Simulation summary

| Compound | Functional | Grain boundary segregation free energy [eV] | Segregation energy at the most favourable site [eV] | Solute relaxation volume [Å^3] |
|---|---|---|---|---|
| cobalt in nickel at 400 K | r²SCAN | -0.057 | -0.047 | 0.171 |
| magnesium in tantalum at 850 K | r²SCAN | -0.584 | -0.546 | 1.429 |
| nickel in titanium at 550 K | r²SCAN | -0.590 | -0.915 | -8.672 |
| rhenium in copper at 650 K | r²SCAN | -0.270 | -0.362 | 4.499 |
| silicon in titanium at 400 K | r²SCAN | -0.219 | -0.228 | -7.169 |
| barium in tantalum at 700 K | r²SCAN | -1.589 | -1.712 | 9.680 |
| Y in Ta at 400 K | r²SCAN | -1.379 | -1.564 | 8.471 |
| sodium in tantalum at 500 K | r²SCAN | -1.061 | -1.031 | 3.050 |